Computed values

| compound | symmetry | method | elastic Debye temperature [K] |
|---|---|---|---|
| ordered In₀.₇₅Ga₀.₂₅P | Amm2 | MACE-MPA-0+D3(BJ) (machine-learned potential) | 303.0 |
| HfZrCu | I4mm | GGA-PBEsol | 295.3 |
| ordered Mg₀.₅Zn₀.₅Sn₀.₅Ge₀.₅O₃ | R3 | rigid-ion Morse (force field) | 534.6 |
| RuIr₂NiAl₄ | Pmmm | PET-OMat-S (machine-learned potential) | 469.1 |
| GePbN₂O | Cm | MACE-MPA-0+D3(BJ) (machine-learned potential) | 221.9 |
| CdHg3S2Te2 | Cmm2 | DFT-LDA | 144.3 |
| Sc3InGa2N6 | Cm | r2SCAN meta-GGA | 654.9 |
| ScIn₂GaO₆ | R3 | SevenNet-0 (machine-learned potential) | 461.6 |